Task: estimate the DD-RSH-CAM result for the point defect V<sub>Pt</sub><sup>×</sup> in PtSnS (space group Pca2<sub>1</sub>) (24-atom simulation cell).
Answer: computed HOMO-LUMO energy gap ΔE<sub>HL</sub> 0.139 eV

Q: What does PET-OMat-S (machine-learned potential) give for the point defect Mn<sub>Pd</sub> (10-fold site) in Pd<sub>5</sub>S<sub>2</sub> (space group P-1) (site fraction 1/20)?
A: The energy of substitution is -0.53 eV.

Task: estimate the GGA-PBEsol result for the point defect H<sub>i</sub><sup>×</sup> in RbO<sub>4</sub>Br (space group Pnma) (48-atom simulation cell).
Answer: computed HOMO-LUMO energy gap ΔE<sub>HL</sub> 0.921 eV

Q: What does r²SCAN give for Ca substituting for Ta in 2H-TaSe2 (space group P63/mmc) (1 in 8)?
A: The electronic density of states near the Fermi level (within about 0.4 eV) is 0.539 states/eV per atom.

Task: estimate the r²SCAN result for a (001) film of HfGe (about 10 Å thick).
Answer: electronic density of states near the Fermi level (within about 0.2 eV) 0.285 states/eV per atom

Q: What does HSE06 give for TiW<sub>5</sub>AlCu (space group Pmm2)?
A: The cell volume per atom is 15.1 Å³ per atom.

Q: What does MACE-MPA-0 (machine-learned potential) give for Mg<sub>4</sub>Sc<sub>5</sub>Al (space group P4/mmm) (remark: without LO-TO splitting)?
A: The highest optical phonon frequency at Γ is 262 1/cm.

Q: What does MACE-MPA-0 (machine-learned potential) give for the point defect V<sub>O</sub><sup>×</sup> (5-fold site) in Cd<sub>6</sub>SnO<sub>8</sub> (space group Fm-3m) (30 atoms per supercell, pure elements as reference)?
A: The formation enthalpy is 3.64 eV.

Q: What does r2SCAN+SOC give for Zr4Ti2NbBi (space group Amm2)?
A: The computed bandgap energy is 0.00 eV.

Q: What does HSE06 give for Cd substituting for In (site 2 of 2) in In3Ga2AlAs6 (space group P2) (1 in 6)?
A: The computed largest E<sub>g</sub> near the Fermi energy is 0.746 eV and the computed HOMO-LUMO energy gap ΔE<sub>HL</sub> is 0.000 eV.

Q: What does r²SCAN give for a (110)-oriented film of MoCr (thickness of about 10 Å, with substitution of the outermost Cr by Fe) (remark: doubtful)?
A: The maximum local spin moment is 2.639 μB.

Q: What does HSE06 give for the point defect Sb<sub>Co</sub> in melilite-type Sr<sub>2</sub>CoGe<sub>2</sub>O<sub>7</sub> (site fraction 1/4) (remark: doubtful: the moment doesn't fit the electron count, so bands are partly filled on this k-mesh)?
A: The computed largest E<sub>g</sub> near the Fermi energy is 3.635 eV, the computed HOMO-LUMO energy gap ΔE<sub>HL</sub> is 0.000 eV, the total magnetization of the cell is 8.496 μB and the maximum local spin moment is 2.690 μB.